First-principles data

PET-MAD-S 1.6 (machine-learned potential) run on K2ScF5 (P4/mmm) finished: elastic tensor component C44 = 1.17 GPa, VRH Poisson's ratio = 0.352